WFePd6 [P4/mmm] / r2SCAN / average DOS within approximately ±0.4 eV of the Fermi level 0.712 states/eV per atom / spin polarization ratio near the Fermi energy -36.94 % / largest atomic spin magnetic moment 3.547 Bohr magnetons
Pt4Ni3Al2 [No. 12], Co replacing Pt (next to 4 Al, 4 Ni and 4 Pt), substitution level 1/16 / HSE06 (remark: doubtful: it relaxed to a cell whose proportions differ from the given one's by over 8%) / substitutional energy -5.17 eV
Nb3Te4 [No. 176], Zr replacing Nb, substitution level 1/12 / r2SCAN / lattice parameter along the a axis 10.89 Å / c-axis lattice parameter 3.688 Å / avg. dopant–NN distance (8 neighbors) 3.008 Å / atomic volume change ΔΩ/Ω0 1.818 %
TiCu6Al6 [No. 12], Ge replacing Al (site 2 of 3), substitution level 1/12 / r²SCAN+rVV10+SOC (remark: doubtful: it includes the strain energy of another functional's geometry) / substitutional energy 0.72 eV
Ba4GaO(1 1 0) slab [No. 31], 12.4 Å thick film / r2SCAN / specific surface energy 0.42 J/m2
LaFeCoB2 [No. 119] / LDA / computed band gap 0.00 eV
Pb2SnS3(1 1 0) slab [No. 59], 11.7 Å thick film / PBEsol / specific surface energy 0.29 J/m2
Mn3Fe4 [No. 160] / PBEsol (remark: not the ground state) / average DOS within approximately ±0.2 eV of the Fermi level 1.523 states/eV per atom / spin polarization ratio near the Fermi energy -2.37 %
Sc4AgCu [P4/mmm], (110) surface, 6.9 Å film / r2SCAN / specific surface energy 1.24 J/m2
palladium silicide (Pd2Si) [No. 189] / OFR2 / E_f -0.67 eV per atom; vs experiment: formation enthalpy = -240 kJ/mol, or -0.828 eV/atom (298 K)
Pb3CdSeTe3 [No. 38] / PBEsol (remark: without LO-TO splitting) / maximum zone-center phonon frequency (no LO-TO splitting) 128 cm-1
Cu2ZnSnSe2Te2 [No. 42] / MS-PBEl / average DOS within approximately ±0.4 eV of the Fermi level 0.153 states/eV per atom
beta-vanadium pentoxide / rev-vdW-DF2 / hole conductivity effective mass (directional harmonic mean) 2.550 m0
BeTlCl3(1 1 0) slab [No. 12], 13.6 Å thick film / PET-OMat-S (machine-learned potential) / specific surface energy 0.07 J/m2
ZrAuGe2 [No. 123], Pd replacing Au, substitution level 1/8 / PBEsol / substitutional energy -0.71 eV
Ti2VCN2 [No. 107], B replacing C, substitution level 1/5 / HSE06 / average DOS within approximately ±0.4 eV of the Fermi level 0.348 states/eV per atom